DFT results

Crystal & Case & Theory & Remark & ¹⁷O Fermi contact term [MHz] & Smallest-magnitude principal value of the ¹⁷O hyperfine tensor [MHz] & ¹⁷O HFC tensor principal value of intermediate magnitude [MHz] & Principal value of A(¹⁷O) with the largest magnitude [MHz] \\
\hline
InGaZnO4 in a low-density amorphous state at 4.75 g/cm³ & O atom (neighbours Ga at 1.85 Å (which has 4 O), Zn at 1.91 Å (3 O), Ga at 1.92 Å (3 O); 3.1 Å from the defect) at an O vacancy (charge +1; the missing O was bonded to 1 Ga and 2 Zn; nearest metals Ga at 1.8 Å, Zn at 2.6 Å, Zn at 2.8 Å, In at 3.0 Å and Ga at 3.7 Å) & r2SCAN & not checked against measurements; a learned potential made the glass; this form is never the stable one in HSE06 & -101 & -87.0 & -88.0 & -128 \\
amorphous gallium zinc oxide with an atomic Ga:Zn ratio of 1:1 & O atom (neighbours Ga at 1.79 Å (which has 3 O), Zn at 1.94 Å (5 O), Zn at 1.97 Å (4 O); 2.89 Å from the defect) at an O vacancy (charge +1; the missing O was bonded to 3 Ga; nearest metals Ga at 1.6 Å, Ga at 1.9 Å, Ga at 2.7 Å, Zn at 3.2 Å and Zn at 3.2 Å) & LAK on r2SCAN geometries & not checked against measurements; a learned potential made the glass; this form is never the stable one in HSE06 & -24.6 & -8.0 & -8.5 & -57.3 \\